Calculated properties

When an In atom (bonded to 5 O; 2.72 Å from the defect) at an O vacancy holding two H (charge +2; as one H on metal and a hydroxyl; the missing O was bonded to 2 In and 2 Zn; nearest metals Zn at 1.9 Å, Zn at 2.0 Å, In at 2.3 Å, In at 2.7 Å and Ga at 3.5 Å) in amorphous InGaZnO4 of low density (5.24 g/cm³) is calculated with r2SCAN (remark: such values missed their lab check, which had only other elements; a learned potential made the glass), the QCC C_Q for In-115 is 255 MHz and the asymmetry parameter η of the electric field gradient tensor is 0.80.

When an In atom (bonded to 5 O; 3.20 Å from the defect) at interstitial H (charge -1; as a hydroxyl; nearest metals In at 2.4 Å, In at 2.5 Å, Ga at 2.6 Å, Zn at 2.7 Å and Zn at 2.8 Å) in amorphous phase of In-Ga-Zn-O with 3:1:2 cation stoichiometry is calculated with HSE06 on r2SCAN geometries (remark: such values missed their lab check, which had only other elements; a learned potential made the glass; metals trap two of the electrons, and in HSE06 such forms are almost never as stable as charge +1), the QCC C_Q for In-115 is -185 MHz.

We ran LAK on r2SCAN geometries on an In atom (bonded to 5 O; 3.11 Å from the defect) at interstitial H (charge -1; as a hydroxyl; nearest metals Ga at 2.4 Å, In at 2.6 Å, In at 2.6 Å, Ga at 2.8 Å and In at 2.9 Å) in amorphous In-Ga oxide (In:Ga = 2:1) (remark: such values missed their lab check, which had only other elements; a learned potential made the glass; metals trap two of the electrons, and in HSE06 such forms are almost never as stable as charge +1) and found that its QCC C_Q for In-115 is 110 MHz.

We ran HSE06 on r2SCAN geometries on an In atom (bonded to 6 O; 3.89 Å from the defect) at an O vacancy holding one H (charge -1; as H on metal; the missing O was bonded to 3 In and 1 Ga; nearest metals Ga at 1.4 Å, In at 2.0 Å, In at 2.5 Å, In at 3.6 Å and Ga at 3.9 Å) in amorphous phase of In-Ga-Zn-O with 3:1:1 cation stoichiometry (remark: such values missed their lab check, which had only other elements; a learned potential made the glass; metals trap two of the electrons, and in HSE06 such forms are almost never as stable as charge +1) and found that its QCC C_Q for In-115 is 172 MHz.